Calculated properties

HSE06 with spin-orbit coupling where it matters, at 300 K run on RaGeS3 (space group P21/c) finished: HSE06 electron DOS mass = 2.46 m_e
HSE06 with spin-orbit coupling where it matters, at 300 K run on ordered BeSiAs0.5P1.5 (space group C2, No. 5) finished: HSE06 electron DOS mass = 0.39 m_e
HSE06 with spin-orbit coupling where it matters, at 300 K run on In3AsP2 (space group Cc, No. 9) finished: HSE06 electron DOS mass = 0.07 m_e
HSE06 with spin-orbit coupling where it matters, at 300 K run on Mg2CdSe3 (space group Cc, No. 9) finished: HSE06 electron DOS mass = 0.19 m_e
HSE06 with spin-orbit coupling where it matters, at 300 K run on ordered BePbAs0.5P1.5 (space group C2, No. 5) finished: HSE06 electron DOS mass = 0.52 m_e
HSE06 with spin-orbit coupling where it matters, at 300 K run on MgIn2GeN4 (space group I-42m, No. 121) finished: HSE06 electron DOS mass = 0.17 m_e
HSE06 with spin-orbit coupling where it matters, at 300 K run on InGeSe (space group R-3m, No. 166) finished: HSE06 electron DOS mass = 0.08 m_e
HSE06 with spin-orbit coupling where it matters, at 300 K run on beta-gallia (space group C2/m, No. 12) finished: HSE06 electron DOS mass = 0.27 m_e
HSE06 with spin-orbit coupling where it matters, at 300 K run on In2GeSe (space group I-42d, No. 122) finished: HSE06 electron DOS mass = 0.03 m_e
HSE06 with spin-orbit coupling where it matters, at 300 K run on magnesium metaborate (space group C2/c, No. 15) finished: HSE06 electron DOS mass = 0.59 m_e
HSE06 with spin-orbit coupling where it matters, at 300 K run on Ge5Te4Se (space group I4/mmm) finished: HSE06 electron DOS mass = 0.48 m_e
HSE06 with spin-orbit coupling where it matters, at 300 K run on orthorhombic barium digermanide finished: HSE06 electron DOS mass = 0.78 m_e
HSE06 with spin-orbit coupling where it matters, at 300 K run on spinel zinc gallium oxide finished: HSE06 electron DOS mass = 0.28 m_e
HSE06 with spin-orbit coupling where it matters, at 300 K run on ordered In0.75Ga0.25N (space group Cm, No. 8) finished: HSE06 electron DOS mass = 0.10 m_e
HSE06 with spin-orbit coupling where it matters, at 300 K run on dilead trioxide (space group P21/c, No. 14) finished: HSE06 electron DOS mass = 2.27 m_e
HSE06 with spin-orbit coupling where it matters, at 300 K run on ordered In0.75Al0.25N (space group Cm, No. 8) finished: HSE06 electron DOS mass = 0.14 m_e